5-cation-layer free-standing (111) slab of cubic P-43m HfO2, bare, held to its symmetry by one-shot HSE06 on r2SCAN+rVV10 orbitals and geometries (remark: this method missed its lab check; keeps its phase only while its symmetry is held; the k-mesh can miss a band edge) => bulk-referenced ionization potential on the side with the higher vacuum level 8.43 eV, IE from the bulk valence band edge (lower-E_vac face) 8.38 eV